Calculated properties

AgCuPS4 (I-4) | GGA-PBEsol | mean atomic volume: 21 Å^3/atom
Li2SrGeSe4 (I-42m), pressurized to 2 GPa | CHGNet 0.3.0 (machine-learned potential) | mean atomic volume: 23 Å^3/atom